With rev-vdW-DF2//r2SCAN+rVV10, we obtain for the etch step (*O)3SiF + HCl(g) + H2O(g) → (*O)2SiClF + *OH + H2O(g) (HCl breaking the Si-O back bond, with H2O as the proton's relay) on α-cristobalite SiO2(101) with 4.9 single silanols per nm² (1.63 nm² cell) (remark: r2SCAN+rVV10 missed its lab check on barriers; a better way to the gas may need less; a higher saddle may lie on the way; a proton is already shared or passed in the adsorbed state) an overall energy barrier (largest increase from any state to a subsequent one, including desorption) of 2.15 eV.
Calculations on inward diffusion of O at the N-terminated ε-TaN(10-11) surface (the most weakly bound atom of an adsorbed layer of 9.5 O atoms/nm² (8 per cell), with the others left on the surface, from its most stable site up to 2.15 Å deep to that 2.15 to 4.3 Å deep) with r2SCAN+rVV10 on rescaled rev-vdW-DF2 geometries (remark: not checked against measurements; the layer reconstructs the surface, and other reconstructions may be lower; a whole plane shifted sideways, so it may depend on the slab's size; the saddle leads to a state with a displaced host atom) yield an overall energy barrier without zero-point correction of 2.49 eV.
Calculations on the reaction O-H* + SiH(NMe2)3 → O-SiH(NMe2)2* + HNMe2 (first ligand exchange) on hydroxylated monoclinic ZrO2(-111), with 4.5 bridging OH per nm² (1.33 nm² cell) with HSE06-D3(BJ)//r2SCAN+rVV10 (remark: r2SCAN+rVV10 missed its lab check on barriers; the path ends above the lowest product, and the step's own rise may be far lower) yield an overall energy barrier including desorption (largest rise from any state to a later one) of 0.61 eV.
With RPBE on rescaled rev-vdW-DF2 geometries, we obtain for outward diffusion of O at the Si/Ti-terminated Ti5Si3(0001) surface (the most weakly bound atom of an adsorbed layer of 10.4 O atoms/nm² (5 per cell), with the others left on the surface, from its most stable site up to 2.15 Å deep to that on the surface) (remark: not checked against measurements; the saddle leads to a state with another adatom moved) an overall energy barrier without zero-point correction of 2.08 eV.
With rev-vdW-DF2//r2SCAN+rVV10, we obtain for the ligand transfer Cl* + Sn(acac)2 → acac* + SnCl(acac), which hands acac to a top Mg atom (originally bonded to 5 Cl) on MgCl2(10-14) surface (1.56 nm² cell) (remark: r2SCAN+rVV10 missed its lab check on barriers; a lower path may exist; a more strongly bound state lies off this path) an overall barrier including desorption (largest rise from any state to a later one) of 0.99 eV.
Calculations on the etch step *RuCl2 + *Cl → RuCl3(g) (the Ru is an adatom, and takes Cl from the terrace) on RuAl(110) with 1.0 Cl per nm² on its terrace (1.00 nm² cell) with r2SCAN+rVV10 (remark: not checked against measurements; r2SCAN+rVV10's magnetism here may be an artefact; the open-shell product is less sure) yield an overall barrier including desorption (largest rise from any state to a later one) of 5.43 eV.
Calculations on the ligand transfer F* + Zn(C2H5)2 → C2H5* + ZnF(C2H5), which hands C2H5 to a top Zr atom (originally bonded to 6 F) on β-ZrF4(-111) surface (1.80 nm² cell) with r2SCAN+rVV10 (remark: this method missed its lab check on barriers; a lower path may exist; the product has a lower form) yield an overall barrier including desorption (largest rise from any state to a later one) of 2.49 eV.
With r2SCAN+rVV10 on rescaled rev-vdW-DF2 geometries, we obtain for out-diffusion of F toward the Si/Ti-terminated C54 TiSi2(131) surface (axes a < b < c, the most weakly bound atom of an adsorbed layer of 5.4 F atoms/nm² (4 per cell), with the others left on the surface, from its most stable site up to 2.15 Å deep to that on the surface) (remark: not checked against measurements; the saddle leads to a state with a displaced host atom) an overall energy barrier without zero-point correction of 0.20 eV.
Calculations on the ligand transfer F* + SiCl4 → Cl* + SiFCl3, which hands Cl to a top Sc atom (originally bonded to 5 F) on fivefold site of ScF3(100) (1.62 nm² cell) with HSE06-D3(BJ)//r2SCAN+rVV10 (remark: r2SCAN+rVV10 missed its lab check on barriers; a more strongly bound state lies off this path) yield an overall barrier including desorption (largest rise from any state to a later one) of 0.39 eV.
Calculations on the reaction O-H* + SiH2(NEt2)2 → O-SiH2(NEt2)* + HNEt2 (first ligand exchange) on hydroxylated m-HfO2(001) with 7.6 bridging OH per nm² (1.06 nm² cell) with RPBE//r2SCAN+rVV10 (remark: r2SCAN+rVV10 missed its lab check on barriers) yield an overall energy barrier including desorption (largest rise from any state to a subsequent one) of 0.95 eV.
Calculations on the etch step *Ir + *OH + HBr(g) → *Ir-Br + H2O(g) (HBr turning OH into H2O; once the site has reacted with 1 HBr) on unpassivated IrO2(110) surface (1.20 nm² cell) with r2SCAN+rVV10 (remark: not checked against measurements; a better way to the gas may need less; no saddle was found) yield an overall barrier including desorption (largest rise from any state to a later one) of 2.66 eV.
With HSE06-D3(BJ)//r2SCAN+rVV10, we obtain for the etch step (*Ge)2(*SiH)Ge• + ClF3(g) → (*Ge)2(*SiH)GeF + ClF2(g) (the dangling bond taking F from ClF3) on Si0.5Ge0.5(100)-(2×1), with one H on each dimer atom (1.22 nm² cell) (remark: this method missed its lab check on barriers; a structure isn't fully relaxed; no saddle was found; one random arrangement of the alloy; other bonds change too; semilocal DFT tends to lower or remove radicals' barriers) an overall energy barrier (largest increase from any state to a subsequent one, including desorption) of 2.50 eV.
Calculations on S in-diffusion at the Si-terminated (10-11) surface of hexagonal MoSi2 (1.4 S atoms/nm², from its most stable site on the surface to that up to 2.15 Å deep) with rev-vdW-DF2 (remark: not checked against measurements; the saddle leads to a state with a displaced host atom) yield an overall energy barrier without zero-point correction of 5.18 eV, a ZPE(TS) − ZPE(IS) of -0.01 eV and a rate prefactor ν at 300 °C of 3.8e+12 s⁻¹.
Calculations on near-surface diffusion of atomic O into the Pd(111) slab (the most weakly bound atom of an adsorbed layer of 5.0 O atoms/nm² (3 per cell), with the others left on the surface, from its most stable site on the surface to that up to 2.15 Å deep) with RPBE on rescaled rev-vdW-DF2 geometries (remark: not checked against measurements) yield an overall energy barrier without zero-point correction of 1.03 eV.
With r2SCAN+rVV10 on rescaled rev-vdW-DF2 geometries, we obtain for outward transport of fluorine atoms at the ScSi (010) facet terminated by scandium (axes c < a < b, 1.7 F atoms/nm², from its most stable site up to 2.15 Å deep to that on the surface) (remark: not checked against measurements; run without spin, though it may be magnetic; metastable, as a structure with a displaced host atom lies lower; a lower minimum on the inner side makes the barrier from there higher; the saddle leads to a state with a displaced host atom) an overall energy barrier without zero-point correction of 0.27 eV.
With ωB97M-V//r2SCAN+rVV10, we obtain for the etch step *ZnF2 + *O + HF(g) + H2O(g) → *ZnF2-F + *O-H + H2O(g), where F is shared with Zn and Zn (HF splitting its H-F bond over ZnF2 and O, with H2O as the proton's relay) on fluorinated wurtzite ZnO(0001), with 5.6 bridging F per nm² (1.08 nm² cell) (remark: not checked against measurements; a higher saddle may lie on the way; other bonds change too; the barrier may be largely the molecule's release from another site; the polar slab has an unscreened field) an overall barrier including desorption (largest rise from any state to a later one) of 1.33 eV.